Aluminum-site gallium in Al2Zr2Si2C5 (space group R-3m, No. 166) (25% Ga-doped) was studied in r²SCAN+SOC, where its DOS near EF (about ±0.4 eV) equals 0.127 states/eV per atom.
Within DFT (PBEsol), tellurium-site sulfur (site 1 of 2) in La8GeP3Te4 (space group R-3m, No. 166) (site fraction 1/8) is found to have a DOS near EF (about ±0.4 eV) of 0.371 states/eV per atom.
Neutral hydrogen at an interstitial site in CaNi4Al8 intermetallic (space group C2/m, No. 12) (26-atom simulation cell) was studied in DFT (PBEsol), where its DOS near EF (about ±0.4 eV) equals 0.322 states/eV per atom.
Within HSE06 hybrid DFT, barium-site lanthanum in barium magnesium silicide BaMg2Si2 (space group I4/mmm, No. 139) (site fraction 1/5) is found to have a DOS near EF (about ±0.4 eV) of 0.254 states/eV per atom.
Copper-site iron in Hf3Co2Cu intermetallic (space group P4/mmm, No. 123) (site fraction 1/4) was studied in DFT (PBEsol), where its DOS near EF (about ±0.4 eV) equals 0.878 states/eV per atom, its spin polarization near the Fermi level equals -0.46 %, its net spin magnetisation per cell equals 3.457 μB and its largest atomic spin magnetic moment equals 0.714 μB.
Within HSE12s, C substituting for N in Sc4Ge2N (space group I4/mmm) (1 in 5) is found to have a DOS near EF (about ±0.4 eV) of 0.542 states/eV per atom.
Ni substituting for Cr (site 2 of 2) in Cr2WMoC4 (space group Pmm2) (1 in 8) was studied in BEEF-vdW, where its DOS near EF (about ±0.4 eV) equals 0.373 states/eV per atom.
Within HSE06 hybrid DFT, aluminum-site nickel in FeSi-type AlPd (site fraction 1/16) is found to have a DOS near EF (about ±0.4 eV) of 0.315 states/eV per atom.
Within r2SCAN meta-GGA, a neutral Ag-on-Cu antisite in Ag2CuAl2 (space group R3m) (35-atom cell) is found to have a DOS near EF (about ±0.4 eV) of 0.276 states/eV per atom.
CaAu2GaAl (space group P4/nmm) was studied in AM05, where its DOS near EF (about ±0.4 eV) equals 0.410 states/eV per atom.
Within DFT (PBEsol), Sb substituting for Se in NpOSe (space group P4/nmm) (1 in 8) (remark: doubtful) is found to have a DOS near EF (about ±0.4 eV) of 1.777 states/eV per atom and a spin polarization near the Fermi level of 86.54 %.
Copper-site platinum in TiCo4Cu intermetallic (space group F-43m, No. 216) (site fraction 1/4) was studied in OFR2 (remark: doubtful), where its DOS near EF (about ±0.4 eV) equals 1.088 states/eV per atom, its spin polarization near the Fermi level equals -57.97 %, its net spin magnetisation per cell equals 19.15 μB and its largest atomic spin magnetic moment equals 1.406 μB.
Within revTPSS, neutral hydrogen at an interstitial site in strontium aluminum oxide Sr3AlO (space group Pm-3m, No. 221) (40-atom simulation cell) is found to have a DOS near EF (about ±0.4 eV) of 0.620 states/eV per atom.
Sb substituting for Si (site 1 of 2) in NbMoSi2C4 (space group P3m1) (1 in 8) was studied in r2SCAN meta-GGA, where its DOS near EF (about ±0.4 eV) equals 0.455 states/eV per atom.
Au substituting for Pt in Pt2PdSi4 (space group R-3m) (1 in 8) was studied in optB86b-vdW, where its DOS near EF (about ±0.4 eV) equals 0.317 states/eV per atom.
A neutral magnesium vacancy defect (next to 5 Mg and 3 Pt) in Mg5Pt2 intermetallic (space group P-1, No. 2) (28-atom simulation cell) was studied in r2SCAN meta-GGA, where its DOS near EF (about ±0.4 eV) equals 0.342 states/eV per atom.
Within GAM, the niobium titanium silicide NbTi5Si6 (space group Immm, No. 71) is found to have a DOS near EF (about ±0.4 eV) of 0.624 states/eV per atom.
Within rev-vdW-DF2, TiZrS2Se2 (space group P2/m, No. 10) is found to have a DOS near EF (about ±0.4 eV) of 0.223 states/eV per atom.
Within r2SCAN meta-GGA, phosphorus-site bromine (next to 3 Hf and 3 Zr) in Zr3HfSb2P2 (space group P3m1, No. 156) (site fraction 1/8) is found to have a DOS near EF (about ±0.4 eV) of 0.294 states/eV per atom.
Within DFT (PBEsol), Fe4PdNi7 (space group P-1) is found to have a DOS near EF (about ±0.4 eV) of 1.019 states/eV per atom, a spin polarization near the Fermi level of -53.49 % and a largest atomic spin magnetic moment of 2.695 μB.
Within AM05+SOC, oxygen-site fluorine (site 14 of 15) in Magnéli phase Ti8O15 (site fraction 1/30) is found to have a DOS near EF (about ±0.4 eV) of 0.545 states/eV per atom, a net spin magnetisation per cell of 2.309 μB, a largest atomic spin magnetic moment of 0.382 μB and a largest magnitude of the atomic orbital moment μL of 0.007 μB.
Aluminum-site cobalt in niobium aluminum carbide Nb4AlC3 (space group P63/mmc, No. 194) (25% Co-doped) was studied in DFT-LDA, where its DOS near EF (about ±0.4 eV) equals 0.378 states/eV per atom, its spin polarization near the Fermi level equals -4.91 %, its net spin magnetisation per cell equals 0.638 μB and its largest atomic spin magnetic moment equals 0.645 μB.
Gallium-site silicon (site 2 of 3) in Ca2PtPd3Ga4 intermetallic (space group C222, No. 21) (site fraction 1/12) was studied in optB88-vdW, where its DOS near EF (about ±0.4 eV) equals 0.449 states/eV per atom.
Hg substituting for In in La3Rh2In3 (space group P31m) (1 in 9) was studied in DFT (PBEsol), where its DOS near EF (about ±0.4 eV) equals 0.727 states/eV per atom.